We ran r²SCAN on Mg2ZnN2 (magnesium zinc nitride) (space group P3m1, #156) and found that its formation enthalpy is -0.59 eV atom⁻¹.
When WO3 (tungsten trioxide) (space group P2_1/c, #14) is calculated with r2SCAN+U, the calculated Eg^dir is 2.31 eV. Experimentally, WO3 (monoclinic, P21/c) has a band gap of 2.8 eV.
We ran r²SCAN on Pa2NiB10 (protactinium nickel boride) (space group Pbam, #55) and found that its mass density is 8.35 g/cc, its decomposition energy ΔEd (compound minus competing phases) is -12 meV per atom, its E_coh is 6.63 eV atom⁻¹ and its total DOS at the Fermi energy is 0.42 per eV per atom.
We ran r2SCAN+rVV10 on Zr2Co2SnTe (zirconium cobalt tin telluride) (space group P-4m2, #115) and found that its bulk modulus is 145 GPa.
We ran G0W0@r2SCAN on Be2GeS4 (space group I-42m) and found that its calculated direct–fundamental quasiparticle gap difference (G₀W₀, electron–hole interaction neglected) is 0.65 eV.
We ran r²SCAN on the (0001) surface of Ni5Be4Si2 (space group P-3m1) (no spin) and found that its WF is 4.89 eV.
When Cs2WO3(SeO3) (space group Pnma) is calculated with HSE06, the formation enthalpy is -1.77 eV atom⁻¹.
When Bi2Sb2C3H6Te5Cl2 (space group P1, #1) is calculated with HSE06 with spin-orbit coupling, the coefficient of the k-linear term in the conduction-band-edge spin splitting calculated with HSE06 is 1.20 eV Å, the overall proportion of CBM spin polarization along one axis from HSE06 is 51 %, the offset of the smallest direct gap above the band gap from the HSE06 hybrid functional with spin-orbit interaction is 0.02 eV, the overall weight of one spin axis in the VB-edge spin texture with the HSE06 hybrid functional is 55 %, the valley splitting at the valence band maximum (HSE06) is 0.000 meV and the Rashba-like share of the spin pattern at the bottom of the conduction band (HSE06 hybrid functional) is 99 %.
We ran r²SCAN on HfTiOs2 (space group Fm-3m) and found that its total magnetic moment per atom is 0.00 μ_B/atom.
When In5Ga2N7 (space group P31) (temperature: 600, bands: hse06, doping: 19) is calculated with Boltzmann transport at a constant relaxation time (r2SCAN's bands fitted to HSE06's, with spin-orbit coupling), the thermoelectric power from the band structure alone for 10¹⁹ electrons/cm³ at 600 K is -122 μV K⁻¹, the m*_cond (10¹⁹ electrons/cm³, 600 K) is 0.13 mₑ, the Nv*K* for 10¹⁹ electrons/cm³ at T = 600 K is 0.8, the n-type PF_max (600 K, τ = 10 fs) is 3.3 μW/(cm K²), the n-type PF_max (best axis, 600 K, τ = 10 fs) is 3.3 μW/(cm K²) and the ratio of the maximum n-type power factor along the best axis to the worst-axis power factor at the same carrier concentration and 600 K is 1.0.
When the (001) surface of PtHfS4 (platinum hafnium sulfide) (space group P2/m, #10) is calculated with r2SCAN+rVV10, the surface energy γ is 0.14 J/m^2.
When YAgTe2 (yttrium silver telluride) (space group P-42_1m, #113) is calculated with r²SCAN, the bulk modulus is 45 GPa.
When the Mo4N2H (100) surface (space group I-4m2, #119) is calculated with r²SCAN, the WF is 3.87 eV.
When LiGaTiGeO6 (space group Cm, #8) is calculated with DD-r2SCANH with spin-orbit coupling, the calculated band gap is 5.12 eV.
We ran HSE06 on Pb2SnGeTe4 (space group Cm, #8) and found that its calculated Eg^dir is 0.93 eV and its decomposition energy ΔEd (compound minus competing phases) is 26 meV per atom.
When Cs2LuGaO4 (cesium lutetium gallium oxide) (space group Cc, #9) is calculated with r²SCAN, the calculated band gap is 3.07 eV.
We ran anisotropic Eliashberg theory in r2SCAN on Ac2PbSe (actinium lead selenide) (space group P4/mmm, #123) and found that its anisotropic Migdal–Eliashberg critical temperature Tc calculated with r²SCAN is 0.0 K.
We ran r²SCAN on Zr3V5Si (space group C2/m) (remark: the magnetic order is undecided) and found that its maximum magnetic moment on an individual atom is 1.18 μ_B, its magnetization is 0.09 T and its absolute value of the spin polarization at EF is 4 %.
When MgAu2O4 (magnesium gold oxide) (space group C2/c, #15) is calculated with HSE06, the calculated Eg^dir is 2.83 eV.
We ran r²SCAN on Tl2In4Ga4Te19 (thallium indium gallium telluride) (space group P-4, #81) and found that its total magnetic moment per atom is 0.00 μ_B/atom.
When the (010) surface of Cu2Be13Te14 (copper beryllium telluride) (space group Pm, #6) is calculated with r2SCAN+rVV10, the surface energy γ is 0.63 J/m^2.
When TlScTe2 (thallium scandium telluride) (space group R-3m, #166) (temperature: 300) is calculated with HSE06, the lattice thermal conductivity along the most conductive direction at 300 K from the Boltzmann transport equation with HSE06 is 1.07 W/m-K, the mean lattice contribution to the thermal conductivity at 300 K with all elements monoisotopic (Boltzmann equation, HSE06) is 0.95 W/m-K, the proportion of heat-carrying phonon scattering due to 4-phonon interactions at 300 K (Peierls-Boltzmann equation, HSE06 hybrid functional) is 20.9 %, the Λ50 at 300 K (phonon BTE, HSE06) is 4.6 nm, the a-axis lattice thermal conductivity at 300 K (BTE, HSE06) is 1.07 W/m-K and the κ_lat along the b axis at 300 K from the phonon Boltzmann equation in HSE06 is 1.07 W/m-K.
When K3NaMo2O8 (space group P-3m1) is calculated with HSE06, the calculated Eg^dir is 6.06 eV.
We ran Boltzmann equation in PET-MAD, on a structure that the potential relaxed and DFT didn't on LiAl2AsSe2 (space group I-4m2, #119) (temperature: 300) and found that its κC/(κP + κC) at 300 K (phonon BTE, ML potential) is 0.32 %, its four-phonon scattering rate normalized to the total rate for heat-carrying phonons at 300 K (BTE with MLP force constants) is 15.8 %, its phonon mean free path at 50% cumulative lattice thermal conductivity at 300 K (BTE, machine-learning potential) is 101.2 nm, its a-axis lattice thermal conductivity at 300 K (BTE, machine-learned potential) is 30.55 W/m-K, its κL along b at 300 K (BTE, MLIP) is 30.55 W/m-K and its c-axis lattice thermal conductivity at 300 K from the Boltzmann transport equation with a machine-learned potential is 8.55 W/m-K.
We ran r2SCAN+rVV10 on Cd2InAlSb2Te2 (space group C2, #5) and found that its shear modulus G is 19 GPa and its tensile modulus is 49 GPa.
When InGaTeSe (space group R3m, #160) (temperature: 600, bands: hse06, carriers: electrons, doping: 19) is calculated with r2SCAN's bands fitted to HSE06's (with spin-orbit coupling), the E_CBM − E_VBM of the bands used (HSE06+SOC) is 1.04 eV.
We ran r2SCAN+rVV10 on TlBi2 (space group P6/mmm) and found that its formation enthalpy is 0.00 eV atom⁻¹.
We ran r2SCANh, of the electrons alone, at long wavelengths on CdTiO3 (space group R3c) and found that its Δn is 0.151 and its index of refraction is 2.298.
When Bi3Se4 (space group R-3m) is calculated with r2SCAN+D4, from the Fermi surface, the average plasma frequency ωp is 3.02 eV.
We ran r²SCAN on ScZrN2 (scandium zirconium nitride) (space group P-3m1, #164) and found that its total magnetic moment per atom is 0.00 μ_B/atom.
We ran r2SCAN+U on Mn3CrO4 (manganese chromium oxide) (space group Cmmm, #65) and found that its mass density is 5.30 g/cc and its decomposition energy ΔEd (compound minus competing phases) is 106 meV per atom.
When BaTiSb (barium titanium antimonide) (space group P4/nmm, #129) is calculated with r²SCAN, the formation enthalpy is -0.76 eV atom⁻¹.